Calculated properties

Crystal; Symmetry; System; Functional; Remark; Result
In2GaTe4; P3m1; -; PBE+D3(BJ); -; density of electronic states g(E) within roughly 0.2 eV on either side of the Fermi level 0.470 states/eV per atom
Cd2AsBr; P3m1; +1% biaxial strain in the (0001) plane, other dimensions held; MACE-MPA-0+D3(BJ) (machine-learned potential); -; "strain energy 1.804 meV/atom; mean in-plane stress σ_∥ (positive = tensile) 0.903 GPa"
LiMg; P-6m2; -; GGA-PBE; -; volume 21.3 A^3/atom
LaYScAlO6; R3; biaxial ε_∥ = +2.4%, (10-10) plane; SCAN; -; calculated band-gap energy 5.06 eV
LiAgF2; Pmn2_1; -; PBE+D3(BJ); -; volume 13.1 A^3/atom
V6SnGe; P-6m2; -; PET-OMAD-S (machine-learned potential); -; heat of formation -0.13 eV atom⁻¹
CaMg3H8; Immm; P = 4.5 GPa; MACE-MPA-0 (machine-learned potential); -; volume 10.4 A^3/atom
Cd3SeTe2; P3m1; uniaxial ε_[1-100] = +1%, ε_⊥ = 0; GGA-PBE; -; "average distance from each atom to its closest neighbor 2.781 angstrom; shortest Te nearest-neighbour distance 2.846 angstrom; longest center-to-vertex distance in the Te coordination polyhedron 2.872 angstrom"
WMo3S8; P-6m2; -1.5% uniaxial strain parallel to [11-20]; GFN1-xTB (tight binding); doubtful; m_e* 0.98 m0
Al2SeS; P-6m2; -; PBE+D3(BJ); -; bulk elastic modulus 33 GPa
GeSi2; P3m1; +1% uniaxial strain parallel to [0001]; GW (G0W0@PBE); -; calculated band-gap energy 0.96 eV
Mg2Cd3STe4; Cm; uniaxial ε_[010] = -2.4%, ε_⊥ = 0; GGA-PBE; -; calculated band-gap energy 1.08 eV